## Mo(N(CH3)2)4 adsorbed on Mo(110) precovered with 4.6 O per nm², 1.75 nm² cell
rev-vdW-DF2 results
remark: this method missed its lab check on clean surfaces; an adsorbed state may be short-lived
coverage-induced change in adsorption energy from the clean surface (positive if weaker): 0.42 eV

## gas-phase reaction TeH(NHtBu) → TeH + NHtBu
ωB97M(2)//PBE0-D3(BJ) results
remark: not checked against measurements; spin-orbit coupling is treated only roughly
ΔH_diss(298 K) of the bond: 200.9 kJ mol⁻¹